First-principles data

Cu/Co(0001) (single adatom, 3% biaxial tensile strain) by RPBE -> d(ad–Co), shortest, most stable site 2.44 Å, h_ad at the global-minimum site (zero at the clean surface's outermost atom) 1.91 Å, Bader charge in the most favourable adsorption site -0.03 e, abs(μ_spin) on the adatom (Hirshfeld, lowest site) 0.09 μB, ΔE(hcp − fcc) -0.025 eV